DFT results

Within RPBE on r²SCAN geometries, K impurity in NiSi2 (nickel silicide) (space group Fm-3m, #225) (chemical potentials bounded by the elemental phases or spontaneous vacancy formation, competing compounds not considered) (remark: the same calculation in r2SCAN missed its lab check) is found to have an equilibrium activation energy of diffusion by Si vacancies, from its most stable site (Ni-rich) of 0.45 eV and an equilibrium activation energy of diffusion by Si vacancies, from its most stable site (Si-rich) of 0.92 eV.

Dissolved Ir in ZrSi2 (space group Cmcm) (rich limits set by the pure elements or spontaneous vacancies, ignoring other compounds) was studied in RPBE on r²SCAN geometries (remark: the same calculation in r2SCAN missed its lab check), where its equilibrium activation energy of diffusion by Si vacancies, from its most stable site (Zr-rich) equals 1.64 eV and its equilibrium activation energy of diffusion by Si vacancies, from its most stable site (Si-rich) equals 3.22 eV.